RuAl (CsCl prototype), Σ3 (111)[1-10] symmetric tilt grain boundary, Mg on Ru site, substituting for Ru 2.6 Å from the boundary plane, one solute atom per 0.62 nm² by DFT-r2SCAN (remark: not checked against measurements) -> bulk-to-segregation-site energy difference for the solute, substitutional in bulk RuAl as reference (negative = exothermic segregation) -0.09 eV